{"formula": "TaBaSbO6", "sg": "P312, #149", "case": "(11-20) face, d_slab = 8.1 Å", "xc": "DFT-PBEsol", "specific surface energy [J/m2]": 1.01}
{"formula": "thorium oxide sulfide", "sg": "P4/nmm, #129", "case": "(100) face, d_slab = 5.9 Å", "xc": "TPSS", "CBM depth below vacuum [eV]": 2.75}
{"formula": "Ir2RuWO8", "sg": "Cmmm, #65", "case": "neutral O monovacancy (next to 1 Ir, 1 Ru and 1 W), 24-atom simulation cell", "xc": "DFT-PBE", "average displacement of first-nearest-neighbor atoms away from the defect site [Å]": -0.153, "maximum host-atom displacement [Å]": 0.546}
{"formula": "Ga2InScO6", "sg": "R3, #146", "case": "Ga-site Sn (site 2 of 2), 25% Sn-doped", "xc": "DFT-HSE06", "remark": "doubtful: the moment doesn't fit the electron count, so bands are partly filled on this k-mesh", "calculated maximum gap around the Fermi energy [eV]": 2.637, "calculated HOMO-LUMO energy gap ΔEHL [eV]": 0.000, "net μ_spin per cell [Bohr magnetons]": 0.776, "largest atomic spin magnetic moment [Bohr magnetons]": 0.273}
{"formula": "titanium disulphide", "case": "isolated sheet", "xc": "DFT-HSE06", "CBM depth below vacuum [eV]": 5.52}
{"formula": "A15 trichromium silicide", "xc": "SCAN", "average DOS within approximately ±0.4 eV of the Fermi level [states/eV per atom]": 0.635}
{"formula": "diantimony trisulfide", "sg": "R-3m, #166", "case": "isolated sheet, 3-layer stack", "xc": "rev-vdW-DF2", "cleaving energy [J/m2]": 0.32}
{"formula": "TlRbO", "sg": "P4/nmm, #129", "case": "O-site P, 1 in every 8 substituted", "xc": "rSCAN", "largest atomic spin magnetic moment [Bohr magnetons]": 0.231}
{"formula": "SiGe", "sg": "P-3m1", "case": "(11-20) surface, 5.9 Å film, hydrogen-capped", "xc": "HSEsol", "CBM depth below vacuum [eV]": 2.96}
{"formula": "ZrHfSc4O10", "sg": "Amm2, #38", "xc": "SevenNet-0 (machine-learned potential)", "Debye temperature ΘD from the average sound velocity [K]": 496.3}
{"formula": "rock-salt MgS", "sg": "Fm-3m", "case": "(110) surface, 20.1 Å film", "xc": "DFT-PBEsol", "average distance from each atom to its closest neighbor [Å]": 2.537, "film thickness (nucleus to nucleus) [Å]": 18.44, "smallest interatomic separation [Å]": 2.442}
{"formula": "alpha-molybdenum(IV) telluride", "xc": "rev-vdW-DF2", "unit cell dimension a [Å]": 3.534, "lattice constant c [Å]": 14.06, "experiment": "a = 3.519, c = 13.964 Å (2H, slightly Te-deficient, MoTe2-x with x 0.01 to 0.1)"}